Formula & Symmetry & Case & Functional & Remark & Result \\
\hline
InIr$_{4}$Ca$_{2}$Ge$_{3}$ & P$\bar{4}$m2 & - & GGA-PBEsol & - & bulk modulus B 142 GPa \\
Al$_{3}$In$_{2}$P$_{2}$As$_{3}$ & Imm2 & neutral point defect As$_{P}$ (next to 4 Al), 30-atom cell, from the pure elements & MACE-MPA-0 (machine-learned potential) & - & energy of formation 0.19 eV \\
Cd$_{2}$SrGe$_{2}$ & I4/mmm & point defect Sb$_{Ge}$, 1 in 10 & r²SCAN & - & N(E) within ~0.4 eV of E$_{F}$ 0.348 states/eV per atom \\
AuRhNb$_{6}$ & Pm$\bar{3}$ & neutral point defect Rh$_{Au}$, 32-atom cell, from the pure elements & SevenNet-0 (machine-learned potential) & - & energy of formation -0.76 eV \\
(010)-oriented In$_{2}$Ca$_{2}$SrGe surface & Cmcm & 17.5 Å film & r²SCAN & - & mean distance to the closest neighbouring atom 3.035 Å; film thickness (nucleus to nucleus) 15.51 Å; shortest interatomic distance 2.824 Å \\
Al$_{8}$Cu$_{5}$CoNi$_{2}$ & Amm2 & - & BEEF-vdW & doubtful: it includes the strain energy of another functional's geometry & ΔE$_{mix}$ vs. Cmmm NiCu$_{3}$Al$_{4}$ and Cmmm NiCo$_{3}$Al$_{4}$ -18.03 meV/atom \\
Pb$_{7}$S$_{3}$SeTe$_{3}$ & Cm & neutral point defect Vac$_{Te}$ (site 1 of 3), 42-atom cell & r²SCAN & - & mean outward displacement of first-shell atoms from the defect site -0.169 Å; largest host-atom relaxation distance 0.376 Å \\
(10$\bar{1}$0)-oriented NiAs-type baria surface & - & 9.7 Å film & HSE06 & - & specific surface energy 0.62 J m⁻² \\
AgSn4Se5 & I4/m & (110) surface, 19.6 Å film & HSE06 & - & E$_{vac}$ − E$_{F}$ 4.77 eV \\
Pd5CuAl6 & P2/m & neutral Pd-on-Al antisite (8-fold site), 24-atom cell, from the pure elements & HSE06 & doubtful: it includes the strain energy of another functional's geometry & energy of formation 0.23 eV \\
GaIn$_{6}$P$_{7}$ & P1 & point defect S$_{P}$ (site 2 of 4), 1 in 14 & LDA & doubtful: it includes the strain energy of another functional's geometry & energy of substitution -0.11 eV \\
wurtzite gallium monoarsenide & P6$_{3}$mc & point defect W$_{Ga}$, 1 in 24 & GGA-PBEsol & doubtful: the moment doesn't fit the electron count, so bands are partly filled on this k-mesh & net magnetic moment of the simulation cell (spin only) 1.247 μ_B; largest on-site spin moment 0.670 μ_B \\
CaLiAs & - & (001) surface slab, about 8 Å thick, with Ba for the outermost Ca & r²SCAN & - & electron affinity (EA) 1.15 eV \\
Mo$_{2}$NbHf$_{3}$N$_{6}$ & R3 & point defect W$_{Nb}$, 1 in 4 & HSE06 & - & energy of substitution 1.63 eV \\
Zr6Al2P & P-62m & neutral Zr vacancy (11-fold site), 27-atom cell, from the pure elements & r²SCAN & - & energy of formation 3.23 eV \\
magnesium gallium selenide & P$\bar{4}$2m & - & HSE06 & - & bulk modulus B 40 GPa \\
CoPuC$_{2}$ & Amm2 & - & HSEsol & - & N(E) within ~0.2 eV of E$_{F}$ 0.077 states/eV per atom; electron spin polarization in an energy window around E$_{F}$ 78.88 %; largest on-site spin moment 4.519 μ_B \\
CuCaO$_{2}$ & P4/mmm & point defect Rh$_{Cu}$, 1 in 8 & r²SCAN & - & unit-cell parameter a 3.852 Å; unit-cell edge length c 3.170 Å; average distance from the impurity site to the 4 nearest atoms 1.973 Å; relative change in volume per atom 1.178 % \\
Pt$_{3}$Te$_{2}$ & R32 & - & r²SCAN & - & volume 21.3 Å^3/atom \\
(100)-oriented copper(II) niobate surface & P$\bar{1}$ & 10.9 Å film & PBEsol+DMFT & not the ground state & largest screened d-shell local moment in the paramagnetic phase 0.845 μ_B; highest instantaneous on-site magnetic moment of the d electrons 0.940 μ_B \\
Al$_{5}$CoNb & P4/mmm & neutral point defect Vac$_{Co}$, 28-atom cell & r²SCAN & - & mean outward displacement of first-shell atoms from the defect site -0.025 Å; largest host-atom relaxation distance 0.037 Å \\
Si$_{2}$CGe & Pmc2$_{1}$ & point defect Al$_{Si}$ (site 1 of 4), 1 in 16 & MACE-MPA-0 (machine-learned potential) & doubtful: it relaxed to a cell whose proportions differ from the given one's by over 8% & energy of substitution -0.73 eV \\
Ti$_{3}$Sc & - & (001) surface slab, about 9 Å thick ({0001} on the underlying hexagonal axes) & GGA-PBEsol & - & N(E) within ~0.2 eV of E$_{F}$ 1.499 states/eV per atom \\
VCr7 & I4/mmm & (100) surface, 6.0 Å film & vdW-DF2 & - & E$_{vac}$ − E$_{F}$ 5.09 eV \\